Calculations on the (101) tetragonal BaAg$_4$Zn$_4$ surface (space group No. 87) (film thickness 8.1 Å) with DFT-HSE06 (remark: doubtful: it includes the strain energy of another functional's geometry) yield a surface energy of 0.75 J/m².
With optB88-vdW, we obtain for the (100) surface of BaAg2Bi2 (space group P4/nmm) (4.9 Å film) (remark: doubtful: it includes the strain energy of another functional's geometry) a surface energy of 0.58 J/m².